Simulation summary

1. hydroxylated α-quartz SiO2(0001) with 9.7 geminal silanols per nm², etch step (*O)2SiF(OH) + HF(g) → (*O)SiF2(OH) + *OH (HF breaking the Si-O back bond), surface unit cell of 1.44 nm²: transition-state theory on ωB97M-V//r²SCAN+rVV10 (remark: r2SCAN+rVV10 missed its lab check on barriers) common logarithm of the reaction frequency per free site in s⁻¹ at 25 °C, gas supplied at 1 Torr -18.1, common logarithm of the reaction frequency per free site in s⁻¹ at 250 °C, gas supplied at 1 Torr -9.3, common logarithm of the reaction frequency per free site in s⁻¹ at 600 °C, gas supplied at 1 Torr -4.5, log10 k (k in s⁻¹) at 25 °C, starting from the adsorbed state -15.2, log10 k (k in s⁻¹) at 250 °C, starting from the adsorbed state -3.3, log10 k (k in s⁻¹) at 600 °C, starting from the adsorbed state 3.0
2. clean Si(001)-2×1, strained by +3.0% in its plane, reaction Si2H6(g) → Si2H5* + H* (dissociative adsorption) at the two atoms of one dimer (bare Si and bare Si), 2.51 nm² cell: transition-state theory on RPBE//r²SCAN+rVV10 (remark: r2SCAN+rVV10 missed its lab check on barriers) log10 of the number of barrier crossings per second per free site from the gas at 1 Torr, 400 °C -0.1, log10 of the number of barrier crossings per second per free site from the gas at 1 Torr, 600 °C 0.3, log10 of the number of barrier crossings per second per free site from the gas at 1 Torr, 800 °C 0.6, log10 of the number of barrier crossings per second per free site from the gas at 1 Torr, 1000 °C 0.8